* 3-hexyne adsorbed on Ru(0001), with a full layer of H in fcc hollows, coverage 0.99 per nm², intact: r2SCAN+rVV10 (remark: at best metastable, as a reacted form is lower in r2SCAN+rVV10; a bond of the surface opens) closest bonding distance of adsorbate C to surface Ru 2.07 angstrom, closest bonding distance of adsorbate C to surface H 1.13 angstrom, maximum change in C–C bond length upon adsorption 0.195 angstrom